Simulation summary

At the r2SCAN+rVV10 level, a slab model of the orthorhombic Pca21 Hf₀.₅Zr₀.₅O₂ (111) surface (free-standing, 8 cation layers) (polar axis c, Hf and Zr in alternate planes, with 1 × (OH⁻ added on the positive face and H⁺ added on the negative face) per 45 Å² cell) (remark: not checked against measurements) shows an effective coordination number in cation layer 1 (counted from the polarization's positive face) of 6.0, an effective coordination number in cation layer 2 (counted from the polarization's positive face) of 6.7, an effective coordination number in cation layer 3 (counted from the polarization's positive face) of 6.8, an effective coordination number in cation layer 4 (counted from the polarization's positive face) of 6.8, an effective coordination number in cation layer 5 (counted from the polarization's positive face) of 6.8 and an effective coordination number in cation layer 6 (counted from the polarization's positive face) of 6.8.

At the r2SCAN+rVV10 level, a free-standing GeO₂(110) thin film (rutile, P42/mnm, 4 cation layers) (2×1 cell, with 2 H2O taken up on each face per 36 Å² cell) (remark: not checked against measurements) shows an effective coordination number in cation layer 1 (counted from the surface, mean of both faces) of 6.0 and an effective coordination number in cation layer 2 (counted from the surface, mean of both faces) of 6.0.

According to r2SCAN+rVV10, a free-standing (110) film of 2 cation layers cut from non-polar orthorhombic (Pbcn) HfO2 (indexed on a 4.9 × 5.7 × 5.2 Å cell, bare) (remark: not checked against measurements) has an effective coordination number in cation layer 1 (counted from the surface, mean of both faces) of 5.3.

At the r2SCAN+rVV10 level, a self-supporting (112)-cut sheet of tetragonal anatase (I41/amd) TiO₂ made up of 6 layers of cations (with 1 NH3 taken up on each face per 29 Å² cell) (remark: not checked against measurements) shows an effective coordination number in cation layer 1 (counted from the surface, mean of both faces) of 4.8, an effective coordination number in cation layer 2 (counted from the surface, mean of both faces) of 5.9 and an effective coordination number in cation layer 3 (counted from the surface, mean of both faces) of 5.9.